| crystal | symmetry | system | theory | formation enthalpy [eV] |
|---|---|---|---|---|
| rhombohedral NaBe₄As₃ | R-3m, No. 166 | point defect Oᵢ⁰, 32-atom host supercell, chemical potentials taken from the elemental phases | PBEsol | -2.2 |